Simulation summary

HSE12+SOC run on CaCuPtGe2 (space group I-4m2) finished: DOS within ~0.2 eV of E_F = 0.344 states/eV per atom
PBEsol run on Al5Ti (space group C2/m, monoclinic) finished: DOS within ~0.2 eV of E_F = 0.697 states/eV per atom
LDA run on Ni2BaGe (space group R-3m, rhombohedral), (11-20) surface, 8.2 Å thick film (remark: doubtful) finished: DOS within ~0.2 eV of E_F = 0.826 states/eV per atom
PBEsol run on AgNiLaSi2 (space group P4/nmm, tetragonal), (100) surface, 6.3 Å thick film (remark: doubtful) finished: DOS within ~0.2 eV of E_F = 0.740 states/eV per atom
PBEsol run on Fe2Pd8Au (space group C2/m), (100) surface, 13.2 Å film finished: DOS within ~0.2 eV of E_F = 0.795 states/eV per atom, largest on-site spin moment = 3.408 Bohr magnetons
r2SCAN run on Y5GeTe4, (001) film, about 9 Å thick, with La for the outermost Y finished: DOS within ~0.2 eV of E_F = 0.440 states/eV per atom
r2SCAN+rVV10 run on Zr3B4 (space group Immm, orthorhombic) finished: DOS within ~0.2 eV of E_F = 0.434 states/eV per atom
r2SCAN run on MoNbSe4 (space group C2/m, monoclinic), 2D form, 1 ML finished: DOS within ~0.2 eV of E_F = 0.549 states/eV per atom
mBEEF run on In2ZnMg6 (space group P-62m, hexagonal), (10-10) surface, 14.0 Å thick film finished: DOS within ~0.2 eV of E_F = 0.445 states/eV per atom
r2SCAN run on Ta2Co3Si (space group P63/mmc), (10-10) surface, 8.3 Å film finished: DOS within ~0.2 eV of E_F = 1.010 states/eV per atom
r2SCAN run on Au4Sc (space group I4/m, tetragonal), (001) surface, 4.0 Å thick film finished: DOS within ~0.2 eV of E_F = 0.505 states/eV per atom
PBEsol run on Ti2In3 (space group P4/m) finished: DOS within ~0.2 eV of E_F = 0.641 states/eV per atom, G_VRH = 54.96 GPa, VRH Young's modulus = 139.0 GPa, C11 = 161.9 GPa, C12 = 63.69 GPa, C13 = 71.83 GPa